Simulation summary

DFT (PBEsol) predicts that Cs6CoZnCl10 (I-42m) (-0.8% uniaxial strain along [110]) (remark: doubtful) has a theoretical energy gap of 0.99 eV.